Simulation summary

[r²SCAN] non-crystalline InGaZnO4 formed by cooling at 3 kelvin per picosecond, In atom (bonded to 6 O at 2.09 to 2.29 Å) (the lower in coupling of 2 such), defect-free, quenched sample 8 (remark: such values missed their lab check, which had only other elements; a learned potential made the glass): quadrupole coupling constant C_Q of ¹¹⁵In = -241 MHz, electric-field-gradient (EFG) asymmetry η = 0.29
[LAK ΔSCF on r²SCAN geometries] metal-insulator-metal stack of monoclinic (010) HfO2 with (001) TiN electrodes and an additional oxygen dose of 3.7 × 10¹⁴ atoms/cm², O atom (bonded to 1 Al at 1.84 Å and 2 Hf at 2.02 to 2.15 Å; bonded to the added Al; 4.1 Å into the monoclinic HfO2(010) from the electrode's outer plane) at Al on Hf's site (3.3 Å into the monoclinic HfO2(010) from the electrode's outer plane) in a stack (remark: atoms' shifts narrowly missed their lab check; one small model of the interface; the oxide's binding energies are probably too high): O 1s CEBE (zero at EF, scale calibrated to one measured line) = 530.52 eV
[DFT-LDA] α-PbO2-type TiO2 with 1 Al for Ti and 1 Ta for Ti in 16 formula units, lowest arrangement found, stress-free (remark: the same calculation in r2SCAN+rVV10 missed its lab check; these methods wrongly put other TiO2 phases below rutile; the α-PbO2-type cell's phonons weren't tested): energy relative to rutile = -21.9 meV per formula unit
[r²SCAN+rVV10] bare (111)-oriented iridium surface, surface Ir atom (bonded to 9 Ir, and to C of the adsorbate; 0.1 Å above the adsorbate-free surface's top heavy atom; one of 2 alike) beside reacted RuCp2 (split into C10H8Ru (on Ir) and 2 × H (on Ir)), coverage 0.98 per nm² (remark: other products may be lower): length of the shortest iridium–iridium bond = 2.71 Å, max. Ir-Ir bond distance = 2.73 Å, Ir–C(ads) bond length = 1.98 Å
[ωB97M-V//ωB97X-D3(BJ)] the gas-phase ion-pair formation e⁻ + GeMe2Et → GeMeEt⁺ + CH3⁻ + e⁻ (remark: not checked against measurements): thermodynamic threshold (T = 0 K) = 9.65 eV
[PBE0-D3(BJ)] gas-phase reaction AlMe2(iPr-amd) → AlMe2 + iPr-amd, iPr-amd: N,N'-diisopropylacetamidinato (remark: not checked against measurements): bond dissociation enthalpy (BDE) at 298 K = 491.5 kJ mol⁻¹, ΔS_rxn at 298 K and 1 bar = 200 J/(mol K)
[a collision-limit estimate on r²SCAN-D4//PBE0-D3(BJ)] gas-phase reaction TiCp(OMe)3 → Ti(OMe)3 + Cp (remark: not checked against measurements): log10 of the upper limit to the high-pressure-limit rate constant (s⁻¹) at 200 °C = -11.1, log10 of the upper limit to the high-pressure-limit rate constant (s⁻¹) at 300 °C = -5.3, log10 of the upper limit to the high-pressure-limit rate constant (s⁻¹) at 400 °C = -1.2
[r²SCAN] amorphous phase of In-Ga-Zn-O with 3:1:1 cation stoichiometry, O atom (bonded to 3 In and 1 Zn; 3.37 Å from the defect) at an O vacancy holding one H (charge +1; as H on metal; the missing O was bonded to 1 In and 3 Zn; nearest metals In at 2.0 Å, Zn at 2.1 Å, Zn at 2.2 Å, Zn at 2.7 Å and Zn at 3.2 Å) (remark: not checked against measurements; a learned potential made the glass; without the cell's charged background, about 0.2 eV higher per unit of positive charge; with the core hole its sign may differ): O 1s BE shift (initial state only) vs. mean O BE of the defect-free film = 0.04 eV, initial-state O 1s core-level shift (CLS) from the same atom's binding energy in the pristine structure = 0.07 eV
[r²SCAN+rVV10] Al-doped monoclinic Hf0.5Zr0.5O2 (P21/c) with Al on 6.25% of cation sites and charge-compensating vacancies on 1.56% of O sites, stress-free, one quasi-random Hf15Zr15Al2O63 cell (remark: not checked against measurements): isotropic aggregate bulk modulus, (KV + KR)/2 = 189 GPa, Hill-averaged shear modulus = 90 GPa
[ωB97M-V//ωB97X-D3(BJ)] gas-phase dissociation Si(vinyl)Cl2 → SiCl2 + C2H3 (remark: not checked against measurements): bond dissociation energy at 0 K = 2.23 eV
[r²SCAN] amorphous phase of In-Ga-Zn-O with 2:1:2 cation stoichiometry, Zn atom (bonded to 4 O; 3.21 Å from the defect) at interstitial H (charge -1; as H on metal; nearest metals In at 1.9 Å, In at 2.0 Å, Zn at 3.1 Å, Zn at 3.2 Å and In at 3.3 Å) (remark: such values missed their lab check; a learned potential made the glass; the structure isn't a minimum in HSE06; usually not the lowest form at this charge): nuclear quadrupole coupling constant C_Q of ⁶⁷Zn = 26.7 MHz, electric-field-gradient (EFG) asymmetry η = 0.47
[harmonic transition-state theory on r²SCAN+rVV10//rev-vdW-DF2] reaction Al(CH3CH(CH2)CH3)I2* → AlI2* + CH3CH(CH2)CH3* on Al-terminated θ-CuAl2(001) (remark: the same calculation in rev-vdW-DF2 missed its lab check on barriers): log10(k1/s⁻¹), forward step, T = 200 °C = 5.2, log10(k1/s⁻¹), forward step, T = 300 °C = 6.4, log10(k1/s⁻¹), forward step, T = 400 °C = 7.3, log10 of the reverse rate constant in s⁻¹ at 300 °C, per site at unit coverages = 7.6, log10 of the reactive sticking probability at 300 °C = 0.0